## Pt2Ta2HfS10 (C2/m, no. 12), +0.75% biaxial strain in the (100) plane
rVV10 results
mean atomic volume: 20.8 A^3/atom